Calculated properties

At the r²SCAN level, Pb2Mn (I4/mcm) (constrained to the MnSn2 lattice) shows a N(E) within ~0.4 eV of E_F of 0.625 states/eV per atom, a spin polarization near the Fermi level of -37.61 %, a largest normal-mode wavenumber at the simulation cell's Brillouin-zone center of 216.6 cm⁻¹ and a largest single-site spin moment (m_max) of 3.834 μB.

According to GGA-PBEsol, Pd3Mg2In (P-3m1) has a N(E) within ~0.4 eV of E_F of 0.384 states/eV per atom, a largest normal-mode wavenumber at the simulation cell's Brillouin-zone center of 268.9 cm⁻¹ and an alloy formation enthalpy from the Pm-3m parent compounds PdIn and PdMg of -43.84 meV/atom.

At the HSE06 level, Ti6VMoC4 (R3m) shows a N(E) within ~0.4 eV of E_F of 0.501 states/eV per atom.

According to HSE06, Al4PdCu3Zr4 (P2/m) has a N(E) within ~0.4 eV of E_F of 0.425 states/eV per atom, a spin polarization near the Fermi level of 1.51 % and a largest single-site spin moment (m_max) of 0.775 μB.

According to optPBE-vdW, Pd9InSn2 (P-3m1) has a N(E) within ~0.4 eV of E_F of 0.654 states/eV per atom, a largest normal-mode wavenumber at the simulation cell's Brillouin-zone center of 187.2 cm⁻¹ and an alloy formation enthalpy from the Pm-3m parent compounds Pd3Sn and Pd3In of 0.935 meV/atom.

According to HSE06, Sn3Bi2As6 (R3m) has a N(E) within ~0.4 eV of E_F of 0.203 states/eV per atom.

At the r²SCAN level, Sn2Rh2CaSr (Imma) shows a N(E) within ~0.4 eV of E_F of 0.665 states/eV per atom, a largest normal-mode wavenumber at the simulation cell's Brillouin-zone center of 197.4 cm⁻¹ and an alloy formation enthalpy from the P4/nmm parent compounds SrRhSn and CaRhSn of 6.351 meV/atom.

At the LDA level, CaRu2S4O2 (C2) shows a N(E) within ~0.4 eV of E_F of 0.643 states/eV per atom.

At the LDA level, Mn4Pd3Pt (I4/mmm) (-3.6% strain applied along the [100] axis) shows a N(E) within ~0.4 eV of E_F of 0.584 states/eV per atom and a largest single-site spin moment (m_max) of 3.576 μB.

At the SG4 level, In4AuPtSc6 (I4/mmm) shows a N(E) within ~0.4 eV of E_F of 0.768 states/eV per atom.

According to HSE06, Ga4Al3N5As2 (Cm) has a N(E) within ~0.4 eV of E_F of 0.051 states/eV per atom.

According to r2SCAN-L, AuZr (P4/nmm) has a N(E) within ~0.4 eV of E_F of 0.534 states/eV per atom.

At the HISS level, AlGa2SbAs2 (C222) shows a N(E) within ~0.4 eV of E_F of 0.276 states/eV per atom.

At the GGA-PBEsol level, SrMnRhAs2 (F222) shows a N(E) within ~0.4 eV of E_F of 0.586 states/eV per atom, an isotropic shear modulus μ (Hill approximation) of 31.82 GPa, a Hill-averaged Young's modulus of 83.58 GPa, a largest single-site spin moment (m_max) of 2.249 μB, a Poisson's ratio from the Hill-averaged bulk and shear moduli of 0.313 and a longitudinal wave speed c_L in a polycrystal of 4.115 km s⁻¹.

At the SCAN+rVV10 level, NbSe2 (C2/m) shows a N(E) within ~0.4 eV of E_F of 0.525 states/eV per atom.

At the HSE12s+SOC level, WS2O (P6/mmm) shows a N(E) within ~0.4 eV of E_F of 0.256 states/eV per atom.

At the HSEsol level, AlCu (P2/m) shows a N(E) within ~0.4 eV of E_F of 0.200 states/eV per atom.

At the r2SCAN+D3(BJ) level, VTaHf2S4Se4 (C2/m) shows a N(E) within ~0.4 eV of E_F of 0.237 states/eV per atom, a spin polarization near the Fermi level of 71.75 % and a largest single-site spin moment (m_max) of 1.796 μB.

According to GGA-PBEsol, TiTa2N3 (P6_3/mmc) has a N(E) within ~0.4 eV of E_F of 0.429 states/eV per atom, an isotropic shear modulus μ (Hill approximation) of 228.7 GPa, a Hill-averaged Young's modulus of 555.9 GPa, a C11 of 578.7 GPa, a C12 of 180.6 GPa and a C13 of 167.6 GPa.

At the MS-B86bl level, VSSe (P3m1) shows a N(E) within ~0.4 eV of E_F of 0.257 states/eV per atom, a spin polarization near the Fermi level of -26.99 % and a largest single-site spin moment (m_max) of 1.032 μB.

At the GGA-PBEsol level, IrAl2 (P4/mmm) shows a N(E) within ~0.4 eV of E_F of 0.326 states/eV per atom, an isotropic shear modulus μ (Hill approximation) of 75.40 GPa, a Hill-averaged Young's modulus of 194.7 GPa, a largest normal-mode wavenumber at the simulation cell's Brillouin-zone center of 466.9 cm⁻¹, a Poisson's ratio from the Hill-averaged bulk and shear moduli of 0.291 and a longitudinal wave speed c_L in a polycrystal of 5.629 km s⁻¹.

According to r²SCAN, BaSrPd2Ge6 (Amm2) has a N(E) within ~0.4 eV of E_F of 0.332 states/eV per atom, an isotropic shear modulus μ (Hill approximation) of 36.87 GPa, a Hill-averaged Young's modulus of 95.45 GPa, a largest normal-mode wavenumber at the simulation cell's Brillouin-zone center of 215.9 cm⁻¹, an alloy formation enthalpy from the I4mm parent compounds BaPdGe3 and SrPdGe3 of 2.209 meV/atom and a Poisson's ratio from the Hill-averaged bulk and shear moduli of 0.294.

According to GGA-PBEsol, SrYSi2 (Amm2) has a N(E) within ~0.4 eV of E_F of 0.584 states/eV per atom, an isotropic shear modulus μ (Hill approximation) of 45.40 GPa, a Hill-averaged Young's modulus of 110.3 GPa, a largest normal-mode wavenumber at the simulation cell's Brillouin-zone center of 362.8 cm⁻¹, an alloy formation enthalpy from the Cmcm parent compounds YSi and SrSi of 98.49 meV/atom and a Poisson's ratio from the Hill-averaged bulk and shear moduli of 0.215.

According to r2SCAN+rVV10, NbSn3S7Se (P3m1) has a N(E) within ~0.4 eV of E_F of 0.192 states/eV per atom.

At the WC level, PdNi3Nb4Hf4 (I4mm) shows a N(E) within ~0.4 eV of E_F of 0.815 states/eV per atom.

At the r2SCAN+rVV10 level, CdPbGeO4 (Pmc21) shows a N(E) within ~0.4 eV of E_F of 0.092 states/eV per atom.

At the r²SCAN level, In3Sc6Cd2Mg (C2/m) shows a N(E) within ~0.4 eV of E_F of 0.728 states/eV per atom and a largest normal-mode wavenumber at the simulation cell's Brillouin-zone center of 292.4 cm⁻¹.

According to GGA-PBEsol, SnGePb4 (P3m1) has a N(E) within ~0.4 eV of E_F of 0.272 states/eV per atom, an isotropic shear modulus μ (Hill approximation) of 11.76 GPa, a Hill-averaged Young's modulus of 31.70 GPa, a C11 of 52.53 GPa, a C12 of 25.08 GPa and a C13 of 24.92 GPa.

According to MS-PBEl, Cr8Nb3Ta (P-4m2) has a N(E) within ~0.4 eV of E_F of 1.014 states/eV per atom and an alloy formation enthalpy from the Fd-3m parent compounds TaCr2 and NbCr2 of -0.330 meV/atom.

At the PBEsol+SOC level, CoFeNb10 (I4/mmm) shows a N(E) within ~0.4 eV of E_F of 1.106 states/eV per atom, a largest single-site spin moment (m_max) of 1.081 μB and a magnitude of the largest atomic orbital magnetic moment of 0.050 μB.

At the LDA level, Al5InAs6 (P-31m) (-3% uniaxial strain along [1-100]) shows a N(E) within ~0.4 eV of E_F of 0.295 states/eV per atom, a strain energy per atom of 3.737 meV/atom and a uniaxial stress (+ tensile, − compressive) of -2.134 GPa.

According to GGA-PBEsol, Al2Ti (P6_3/mmc) (remark: doubtful: the average over energy may be far from the value at the Fermi level itself, and can even change the other way) has a N(E) within ~0.4 eV of E_F of 0.505 states/eV per atom.